Simulation summary

Compound & Symmetry & System & Method & Remark & Result & expt. \\
\hline
NbRu5Ge4 & P4/mmm & on the lattice of NbRu5Si4 & r²SCAN+SOC & - & density of states within about 0.2 eV of the Fermi level 0.363 states/eV per atom & - \\
Co6AlGa & P4/mmm & - & rMS-RPBEl & - & net magnetic moment 1.1 μB per atom & - \\
Ba3Nb2TiO9 & P-3m1 & - & DFT (PBEsol) & - & volume 13 Å³ per atom & - \\
MgIrAgIn & P42/mmc & - & r2SCAN meta-GGA & doubtful & energy relative to the F-43m order 12.84 meV/atom & - \\
WCrCo6 & Pmm2 & - & PBEsol+DMFT & - & largest lasting moment of a d shell in the paramagnet 0.427 μB; largest instantaneous moment of a d shell 2.181 μB; mass enhancement of the quasiparticles 1.635 & - \\
Sr3Fe3Si2SbO14 & P321 & spins up-up-down & LDA+U & - & net magnetic moment 0.2 μB per atom & - \\
NbW3SSe7 & P3m1 & at 4.5 GPa & TASK & - & density of states within about 0.4 eV of the Fermi level 0.198 states/eV per atom & - \\
FeAgO4 & I-4 & +1.6% biaxial strain in the (100) plane & r²SCAN+rVV10 & - & net magnetic moment 0.2 μB per atom & - \\
V2Nb2O7 & C2/m & on the lattice of V2Ti2O7 & HSE06 hybrid DFT & - & largest spin moment on one atom 2.194 μB & - \\
Au2Sb3 & P63/mmc & - & r2SCAN meta-GGA & - & lowest optical phonon at the zone centre (negative if imaginary) 19.08 cm⁻¹ & - \\
SrCaSnP2 & Cmc2_1 & - & HSE06 hybrid DFT & - & calculated band gap 0.7 eV & - \\
TiWInC & P6_3mc & - & SevenNet-0 (machine-learned potential) & - & formation energy -0.4 eV per atom & - \\
Ru2FeAl & Fm-3m & +1.6% biaxial strain in the (110) plane & DFT (PBEsol) & not the ground state & calculated band gap 0.0 eV & - \\
NbAgSi2 & P4/nmm & - & DFT-LDA & doubtful: it includes the strain energy of another functional's geometry & formation energy -0.3 eV per atom & - \\
CaB2GeO6 & R-3 & - & MN12-SX & - & calculated band gap 6.5 eV & - \\
CsKCa2Sb2 & P4mm & on the lattice of CsKCa2Bi2 & DFT (PBEsol) & - & median energy of the optical transitions 3.218 eV & - \\
TiPtTe4 & P2/m & - & vdW-DF2 & - & density of states within about 0.2 eV of the Fermi level 0.634 states/eV per atom & - \\
NaNbS2 & P-6m2 & - & HLE17 & - & hole mass (harmonic mean over directions) 0.827 m_e & - \\
TiNi2Al & P4/mmm & - & DFT-LDA & - & volume 12 Å³ per atom & - \\
pyrite-type SnO2 & - & +1.12% shear strain between [110] and [001] & GW (G0W0 from r²SCAN) & - & calculated band gap 2.6 eV & unstrained SnO2 (phase not stated): band gap 3.5 eV (before swift heavy ion irradiation) \\
Mg2Pb3S3Se2 & Imm2 & at 4 GPa & DFT (PBEsol) & - & hole mass (harmonic mean over directions) 0.222 m_e & - \\
TiWMo2Si2Ge6 & Imm2 & - & MACE-MPA-0 (machine-learned potential) & - & lowest optical phonon at the zone centre (negative if imaginary) 106.5 cm⁻¹ & - \\
TaPt2S4Te2 & C2/m & - & r2SCAN meta-GGA & - & formation energy -0.4 eV per atom & - \\
Hf3TiO8 & I-42m & - & HSE06 hybrid DFT & - & calculated band gap 5.2 eV & - \\